Simulation summary

Crystal & System & Functional & Remark & Surface stress along the cell's 5.23 Å edge (positive if tensile) [N/m] & Surface stress perpendicular to the cell's 5.23 Å edge (positive if tensile) [N/m] & Magnitude of the shear surface stress along the cell's 5.23 Å edge [N/m] \\
\hline
substrate-free ZrO$_2$ film 6 cation layers thick, cut parallel to the (100) plane of the monoclinic P21/c crystal & clean surface & r2SCAN+rVV10 & not checked against measurements & 0.71 & -0.63 & 0.00 \\